DFT (LDA) run on Li7ZnSi4 in Cm, middle pair (remark: doubtful: it includes the strain energy of another functional's geometry) finished: defect pairing energy (negative when pairing is favourable) = 0.106 eV
DFT (r2SCAN) run on Ga2AlN2Sb in Cm (remark: doubtful: it includes the strain energy of another functional's geometry) finished: E_f = -0.32 eV/atom
DFT (PBE) run on monoclinic ordered Ta0.5Nb0.5P(010) slab in Cm, No. 8, t_film = 6.7 Å finished: workfunction = 4.74 eV
HSE06@PBE run on rhombohedral ordered InSe0.5S0.5 in R3m, No. 160 finished: calculated direct gap Eg,dir = 0.938 eV
DFT (PBEsol) run on Al2O3 in R-3, (11-20) surface, 4.8 Å film finished: EA = 3.52 eV [lab value: Al2O3 (amorphous): electron affinity = 3 eV]
DFT (PBE) run on orthorhombic CaZrSi2(010) slab in Amm2, No. 38, t_film = 6.1 Å finished: calculated energy band gap = 0.00 eV
rev-vdW-DF2 run on TiW in Cmmm finished: calculated energy band gap = 0.00 eV
PBE+D3(BJ) run on cubic ordered Na0.75Li0.25Cl in Pm-3m, No. 221 finished: highest zone-center phonon frequency of the computed cell = 235.6 cm^-1